DFT results

an O vacancy near the interface of SiO2 on relaxed Si0.25Ge0.75(001), 5.6 Å into the amorphous SiO2 from interface 2, at a site bonded to 2 Si
functional: HSE06
remark: one site in one model; shallow levels aren't counted
charge state stable throughout the band gap of Si₀.₂₅Ge₀.₇₅: 0.00 e